Ta₂BaO₆ (P3̄1m) / GGA-PBEsol / compression modulus 96 GPa
Mn₃V₆Ti₂Zr (Immm) / HSE06 hybrid DFT / formation energy 0.27 eV atom⁻¹
Sc₂GeTe₄(001) surface (P1̄), 19.2 Å thin film / HSE06 hybrid DFT / computed bandgap 0.73 eV
RuNi3Al4 (P4/mmm) / HISS / D(E) averaged from about 0.4 eV below to about 0.4 eV above E_F 0.238 states/eV per atom